Within transition-state theory on optB88-vdW//r²SCAN+rVV10, HfCl4 adsorbed on a full inhibitor layer of benzenethiol (bound by PhSH → C6H5* + S* + ½ H2; 1.9 per nm²), less one molecule per cell, on clean Ru(0001) (1.57 nm² cell) (remark: not checked against measurements; with estimated vibrations) is found to have an Arrhenius parameter Ea of molecular desorption at 250 °C of 2.31 eV, a log10 of the first-order rate constant for molecular desorption in s⁻¹ at 150 °C of -9.9, a log10 of the first-order rate constant for molecular desorption in s⁻¹ at 250 °C of -4.6 and a log10 of the first-order rate constant for molecular desorption in s⁻¹ at 350 °C of -1.1. Benzoic acid adsorbed on OH-terminated amorphous HfO₂ (6.7 OH nm⁻²) (1.19 nm² cell) was studied in transition-state theory on ωB97M-V//r²SCAN+rVV10 (remark: not checked against measurements; one patch of a glass that a learned potential made), where its Arrhenius parameter Ea of molecular desorption at 250 °C equals 1.72 eV, its log10 of the first-order rate constant for molecular desorption in s⁻¹ at 150 °C equals -2.0, its log10 of the first-order rate constant for molecular desorption in s⁻¹ at 250 °C equals 2.0, its log10 of the first-order rate constant for molecular desorption in s⁻¹ at 350 °C equals 4.6 and its log10 of the first-order rate constant for molecular desorption in s⁻¹ at 450 °C equals 6.5. (benzene)(1,3-cyclohexadiene)ruthenium adsorbed on bare W(110) (1.13 nm² cell) was studied in transition-state theory on optB88-vdW//r²SCAN+rVV10 (remark: not checked against measurements; crowded by its periodic images; the adsorbed molecule has a nearly broken bond), where its Arrhenius parameter Ea of molecular desorption at 250 °C equals 4.41 eV, its log10 of the first-order rate constant for molecular desorption in s⁻¹ at 150 °C equals -32.6, its log10 of the first-order rate constant for molecular desorption in s⁻¹ at 250 °C equals -22.5, its log10 of the first-order rate constant for molecular desorption in s⁻¹ at 350 °C equals -15.8 and its log10 of the first-order rate constant for molecular desorption in s⁻¹ at 450 °C equals -10.9. Within transition-state theory on r²SCAN+rVV10, MoF6 adsorbed on a full inhibitor layer of bis(dimethylamino)dimethylsilane (bound by SiMe2(NMe2)2 + H* → SiC4H12N* + C2H7N; 1.8 per nm²), less one molecule per cell, on OH-terminated amorphous Al₂O₃ (7.2 OH nm⁻²) (1.11 nm² cell) (remark: not checked against measurements; one patch of a glass that a learned potential made; the slab has a lower form; with estimated vibrations) is found to have an Arrhenius parameter Ea of molecular desorption at 400 °C of 1.21 eV, a log10 of the pre-exponential for desorption of the adsorbed molecule without reaction, in s⁻¹, at 400 °C of 18.0, a log10 of the first-order rate constant for molecular desorption in s⁻¹ at 250 °C of 6.3, a log10 of the first-order rate constant for molecular desorption in s⁻¹ at 400 °C of 8.9 and a log10 of the first-order rate constant for molecular desorption in s⁻¹ at 550 °C of 10.6. Within transition-state theory on r²SCAN+rVV10, Mo(CO)6 adsorbed on a full inhibitor layer of butanoic acid (bound by nPrCOOH + OH* → C4H7O2* + H2O; 3.4 per nm²), less one molecule per cell, on amorphous SiO2 with 4.1 OH per nm² (1.45 nm² cell) (remark: not checked against measurements; one patch of a glass that a learned potential made; the slab has a lower form; with estimated vibrations) is found to have an Arrhenius parameter Ea of molecular desorption at 250 °C of 0.59 eV, a log10 of the pre-exponential for desorption of the adsorbed molecule without reaction, in s⁻¹, at 250 °C of 16.4, a log10 of the first-order rate constant for molecular desorption in s⁻¹ at 150 °C of 9.3, a log10 of the first-order rate constant for molecular desorption in s⁻¹ at 250 °C of 10.7 and a log10 of the first-order rate constant for molecular desorption in s⁻¹ at 350 °C of 11.6. Within transition-state theory on ωB97M-V//r²SCAN+rVV10, methylsilane adsorbed on a-Si₃N₄ slab terminated by NH₂ (4.3 nm⁻²) and NH (4.3 nm⁻²) (1.16 nm² cell) (remark: not checked against measurements; one patch of a glass that a learned potential made; the slab has a lower form) is found to have an Arrhenius parameter Ea of molecular desorption at 250 °C of 0.36 eV, a log10 of the first-order rate constant for molecular desorption in s⁻¹ at 150 °C of 11.5, a log10 of the first-order rate constant for molecular desorption in s⁻¹ at 250 °C of 12.3 and a log10 of the first-order rate constant for molecular desorption in s⁻¹ at 350 °C of 12.9. MoCl5 adsorbed on a full inhibitor layer of ethanol (bound by EtOH + OH* → C2H5O* + H2O; 5.6 per nm²), less one molecule per cell, on Cu₂O(100) model of the Cu native oxide, with 5.6 bridging OH sites per nm² (1.43 nm² cell) was studied in transition-state theory on r²SCAN+rVV10 (remark: not checked against measurements; with estimated vibrations), where its Arrhenius parameter Ea of molecular desorption at 400 °C equals 1.88 eV, its log10 of the pre-exponential for desorption of the adsorbed molecule without reaction, in s⁻¹, at 400 °C equals 17.4, its log10 of the first-order rate constant for molecular desorption in s⁻¹ at 250 °C equals -0.7, its log10 of the first-order rate constant for molecular desorption in s⁻¹ at 400 °C equals 3.4 and its log10 of the first-order rate constant for molecular desorption in s⁻¹ at 550 °C equals 5.9. Within transition-state theory on r²SCAN+rVV10, H2 adsorbed on AlN(0001), with NH2 on three in four of the top Al atoms and NH3 on the rest, carrying the product of N-H* + Mo(NtBu)2(NMe2)2 → N-Mo(NtBu)2(NMe2)* + HNMe2 (1.00 nm² cell) (remark: not checked against measurements; the polar slab has an unscreened field; the precursor's own reaction is doubtful) is found to have an Arrhenius parameter Ea of molecular desorption at 250 °C of 0.01 eV, a log10 of the pre-exponential for desorption of the adsorbed molecule without reaction, in s⁻¹, at 250 °C of 11.7, a log10 of the first-order rate constant for molecular desorption in s⁻¹ at 150 °C of 11.6, a log10 of the first-order rate constant for molecular desorption in s⁻¹ at 250 °C of 11.6, a log10 of the first-order rate constant for molecular desorption in s⁻¹ at 350 °C of 11.6 and a log10 of the first-order rate constant for molecular desorption in s⁻¹ at 450 °C of 11.6.